Computed values

Calculations on MoCl5 adsorbed on a full inhibitor layer of acetic acid (bound by AcOH → C2H3O2* + ½ H2; 5.6 per nm²), less one molecule per cell, on clean TiN(100) (1.78 nm² supercell) with optB88-vdW//r2SCAN+rVV10 (remark: not checked against measurements) yield an E$_{ads}$ of the molecule (negative = bound) of -3.20 eV.
Calculations on methoxo(methyl)bis(methylcyclopentadienyl)hafnium adsorbed on a full inhibitor layer of butanethiol (bound by BuSH + OH* → C4H9S* + H2O; 3.3 per nm²), less one molecule per cell, on amorphous HfO2 with 6.7 OH per nm² (1.19 nm² cell) with optB88-vdW//r2SCAN+rVV10 (remark: not checked against measurements; one patch of a glass that a learned potential made) yield an E$_{ads}$ of the molecule (negative = bound) of -1.20 eV.
With r2SCAN+rVV10, we obtain for tetrakis(tert-butoxo)hafnium adsorbed on a full inhibitor layer of acetic acid (bound by AcOH + OH* → C2H3O2* + H2O; 3.4 per nm²) on amorphous SiO$_{2}$ film surface with an areal OH density of 4.1/nm² (1.45 nm² supercell) (remark: not checked against measurements; one patch of a glass that a learned potential made; the slab has a lower form) an E$_{ads}$ of the molecule (negative = bound) of -1.23 eV.
Calculations on MoCl5 adsorbed on a full inhibitor layer of acetylacetone (enol) (bound by Hacac + OH* → C5H7O2* + H2O; 3.1 per nm²), less one molecule per cell, on amorphous Ta2O5 with 4.7 OH per nm² (1.27 nm² cell) with rev-vdW-DF2//r2SCAN+rVV10 (remark: not checked against measurements; one patch of a glass that a learned potential made; the slab has a lower form) yield an E$_{ads}$ of the molecule (negative = bound) of -1.24 eV.
Calculations on tetrakis(ethylmethylamido)hafnium adsorbed on a full inhibitor layer of ethanol (bound by EtOH → C2H5O* + ½ H2; 6.7 per nm²) on pristine W(110) (1.48 nm² supercell) with optB88-vdW//r2SCAN+rVV10 (remark: not checked against measurements) yield an E$_{ads}$ of the molecule (negative = bound) of -1.00 eV.
With optB88-vdW//r2SCAN+rVV10, we obtain for MoO2Cl2 adsorbed on 4H-SiC(0001), with one OH on each top Si atom (0.98 nm² cell) (remark: not checked against measurements; on the hexagonally stacked one of this polytype's two terraces) an E$_{ads}$ of the molecule (negative = bound) of -0.48 eV.
With optB88-vdW//r2SCAN+rVV10, we obtain for 3-hexyne adsorbed on pristine Mo(110) (1.12 nm² supercell) (remark: not checked against measurements) an E$_{ads}$ of the molecule (negative = bound) of -4.00 eV.
With r2SCAN+rVV10, we obtain for (diisopropylamino)silane adsorbed on a full inhibitor layer of butanethiol (bound by BuSH → C4H9S* + ½ H2; 5.7 per nm²) on pristine Ru(0001) (1.57 nm² supercell) (remark: not checked against measurements) an E$_{ads}$ of the molecule (negative = bound) of -0.41 eV.
With rev-vdW-DF2//r2SCAN+rVV10, we obtain for H2 adsorbed on β-Si3N4(0001) with 6.0 OH and 6.0 NH per nm², carrying the product of O-H* + Ru(EtCp)2 → O-Ru(EtCp)* + EtCpH (1.50 nm² supercell) (remark: not checked against measurements; includes a rearrangement of the surface; the slab has a lower form) an E$_{ads}$ of the molecule (negative = bound) of -0.41 eV.
With optB88-vdW//r2SCAN+rVV10, we obtain for Si2Cl6 adsorbed on pristine Cu(111) (0.88 nm² supercell) (remark: not checked against measurements; a lower, reacted state exists) an E$_{ads}$ of the molecule (negative = bound) of -0.68 eV.
Calculations on (1-ethyl-1,4-cyclohexadiene)(ethylbenzene)ruthenium adsorbed on (3 NH$_{2}$ + 1 NH$_{3}$) per 4 top Al atoms on AlN(0001) (1.00 nm² supercell) with r2SCAN+rVV10 (remark: not checked against measurements; crowded by its periodic images; the polar slab has an unscreened field) yield an E$_{ads}$ of the molecule (negative = bound) of -0.91 eV.
Calculations on Mo(CO)6 adsorbed on a full inhibitor layer of butyltrihydroxysilane (bound by Si(nBu)(OH)3 + OH* → SiC4H11O3* + H2O; 3.6 per nm²), less one molecule per cell, on amorphous Al$_{2}$O$_{3}$ film surface with an areal OH density of 7.2/nm² (1.11 nm² supercell) with optB88-vdW//r2SCAN+rVV10 (remark: not checked against measurements; one patch of a glass that a learned potential made; the reference layer relaxed to a lower form; the slab has a lower form) yield an E$_{ads}$ of the molecule (negative = bound) of -0.93 eV.